When GaAl$_{5}$P$_{3}$As$_{3}$ (#156) (biaxially strained by +2% in the (0001) plane, cell otherwise fixed) is calculated with DFT (PBEsol), the lowest optical phonon at the zone centre (negative if imaginary) is 49.01 cm⁻¹.
When Sr2SnZrO6 (I4/m) (on the lattice of Sr2SnTiO6) is calculated with DFT (PBEsol), the lowest optical phonon at the zone centre (negative if imaginary) is -85.25 cm⁻¹, the mean electronic relative permittivity is 4.306, the long-wavelength refractive index (mean over directions) is 2.075 and the birefringence (extraordinary less ordinary index) is 0.041.
When potassium chromium silver bromide (K$_{2}$CrAgBr$_{6}$) (#225) is calculated with PET-OMat-S (machine-learned potential), the lowest optical phonon at the zone centre (negative if imaginary) is -39.98 cm⁻¹.
We ran MACE-MPA-0 (machine-learned potential) on ordered SnS$_{0.5}$Te$_{0.5}$ (#123) and found that its lowest optical phonon at the zone centre (negative if imaginary) is -121.7 cm⁻¹.
We ran DFT (PBE) on Hg2SSe (P3m1) (-3% biaxial strain in the (0001) plane) and found that its lowest optical phonon at the zone centre (negative if imaginary) is 20.06 cm⁻¹.
When lanthanum iron aluminum oxide (La$_{2}$FeAlO$_{6}$) (#148) is calculated with PET-OMat-S (machine-learned potential), the lowest optical phonon at the zone centre (negative if imaginary) is 46.42 cm⁻¹.
When fluorite calcium fluoride (ε_[001] = -0.5%, uniaxial) is calculated with DFT (PBE), the lowest optical phonon at the zone centre (negative if imaginary) is 235.4 cm⁻¹.
When ordered HgS$_{0.5}$Te$_{0.5}$ (#156) (+2% [0001] uniaxial strain, lateral dimensions fixed) is calculated with Stillinger-Weber (force field), the lowest optical phonon at the zone centre (negative if imaginary) is 45.21 cm⁻¹.
When ordered Si$_{0.5}$Ge$_{0.5}$ (#51) (+1.2% (100) biaxial strain) is calculated with MACE-MPA-0 (machine-learned potential), the lowest optical phonon at the zone centre (negative if imaginary) is 105.9 cm⁻¹.
We ran EAM (force field) on CoNiCu$_{2}$ intermetallic (#25) and found that its lowest optical phonon at the zone centre (negative if imaginary) is 117.7 cm⁻¹.
We ran SevenNet-0 (machine-learned potential) on ordered InGa$_{0.5}$Al$_{0.5}$S$_{3}$ (#187) and found that its lowest optical phonon at the zone centre (negative if imaginary) is -66.13 cm⁻¹.
When HfSSe (#11) (ε_[001] = +1.6%, uniaxial) is calculated with SevenNet-l3i5+D3(BJ) (machine-learned potential), the lowest optical phonon at the zone centre (negative if imaginary) is 57.18 cm⁻¹.